{"compound": "bare zinc-blende ZnS(110)", "system": "C atom (bonded to H, N and C; one of 2 alike) of intact adsorbed pyridine, adsorption density 0.82 nm⁻²", "method": "r2SCAN ΔSCF on r2SCAN+rVV10 geometries", "remark": "its lab check passed, but had no case like this; less sure, as electrons probably drifted into a level that the hole pulls down", "C 1s binding energy (referenced to the vacuum level of the adsorbate-free surface, calibrated to one measured line) [eV]": 291.53}